- CoWP [Pnma], ε_[010] = +3%, uniaxial: PET-OMat-S (machine-learned potential) energy relative to the unstrained cell 7.041 meV/atom, uniaxial stress, positive in tension 6.506 GPa
- AgFeF4 [Cmmm], ε_[100] = -1%, uniaxial: MACE-MPA-0 (machine-learned potential) energy relative to the unstrained cell 0.534 meV/atom, uniaxial stress, positive in tension -1.113 GPa
- Cd3HgTe4 [P3m1], biaxially strained by +1% in the (0001) plane: PBEsol energy relative to the unstrained cell 1.390 meV/atom, mean in-plane stress, positive in tension 0.722 GPa
- HgIn [R-3m], -2.25% biaxial strain in the (0001) plane: PET-OMAD-S (machine-learned potential) energy relative to the unstrained cell 3.459 meV/atom, mean in-plane stress, positive in tension -0.862 GPa
- Mg2PBr [P-6m2], strained +3% in shear between [1-100] and [11-20]: PBEsol energy relative to the unstrained cell 0.270 meV/atom, shear stress 0.124 GPa
- InFe3O6 [R3], +2% biaxial strain in the (0001) plane, other dimensions held: PBEsol (remark: doubtful) energy relative to the unstrained cell 10.61 meV/atom
- MnFeCo3Pd3 [Pmmm], strained +1.5% in shear between [100] and [001]: PET-OMat-S (machine-learned potential) energy relative to the unstrained cell 0.984 meV/atom, shear stress 1.602 GPa
- tetragonal rutile tin dioxide, biaxially strained by +1% in the (001) plane: PET-MAD-S 1.6 (machine-learned potential) energy relative to the unstrained cell 2.332 meV/atom, mean in-plane stress, positive in tension 3.040 GPa
- TaSnS2 [P63/mmc], +2% (0001) biaxial strain, out-of-plane dimension fixed: PET-MAD-S 1.6 (machine-learned potential) energy relative to the unstrained cell 10.00 meV/atom, mean in-plane stress, positive in tension 3.688 GPa
- Hf3Zr2TiN6 [C2/m], uniaxially strained by +3.6% along [001], zero transverse strain: r2SCAN (remark: doubtful) energy relative to the unstrained cell 19.38 meV/atom
- Na3NbO8 [I-42m], biaxially strained by +2% in the (001) plane: PBE energy relative to the unstrained cell 3.318 meV/atom, mean in-plane stress, positive in tension 2.107 GPa
- SbGaSe2Te, sheet, in-plane strain: +0.5%, biaxial: r2SCAN (remark: doubtful: it includes the strain energy of another functional's geometry) energy relative to the unstrained cell -1.459 meV/atom
- W2MoGe3Si3 [I4mm], +1% biaxial strain in the (001) plane: PBEsol energy relative to the unstrained cell 3.810 meV/atom, mean in-plane stress, positive in tension 4.495 GPa
- MgTi2O4 [Fd-3m], +2% biaxial strain in the (001) plane, other dimensions held: MACE-MPA-0 (machine-learned potential) energy relative to the unstrained cell 10.49 meV/atom, mean in-plane stress, positive in tension 7.258 GPa
- Zr3CN [R3c], biaxially strained by +1.2% in the (0001) plane: PET-OMat-S (machine-learned potential) energy relative to the unstrained cell 4.430 meV/atom, mean in-plane stress, positive in tension 3.920 GPa
- K2BaMgP2O8 [P-3m1], biaxially strained by -1.5% in the (0001) plane: PET-OMat-S+D3(BJ) (machine-learned potential) energy relative to the unstrained cell 4.215 meV/atom, mean in-plane stress, positive in tension -3.490 GPa